Y2IrSi2 (space group P4/mbm) by r²SCAN -> states at the Fermi level 0.49 per eV per atom